| Compound | Symmetry | Functional | Volume per atom [Å^3/atom] |
|---|---|---|---|
| CrZrHfN$_{3}$ | I4mm | DFT (PBE) | 11.2 |